According to r2SCAN+D3(BJ)-ATM, Ga on the Nb site in Cu$_3$Nb$_2$O$_8$ [P$\bar{1}$] (1 in every 4 substituted) (remark: not the ground state) has a net spin moment of the cell of 4 μB and a largest spin moment on one atom of 0.667 μB.
According to DFT-HSE06, Tl$_2$ZrS$_3$ [P2$_1$/m] has a computed widest gap near the Fermi level of 1.421 eV and a computed gap between filled and empty levels of 1.421 eV.
At the DFT (LDA) level, a (10$\bar{1}$0)-oriented Sc$_3$AgIn$_2$ surface [P$\bar{3}$m1] (12.8 Å slab) shows a work function of 3.4 eV.
According to DFT-r2SCAN, Zn substituting for Ga in HfZr2Ga2 [P4/mbm] (1 in 12) has a lattice constant a of 7.269 Å, a lattice constant c of 3.721 Å, a mean distance from the doped site to its 9 nearest neighbours of 2.827 Å and a change in volume per atom of 0.007 %.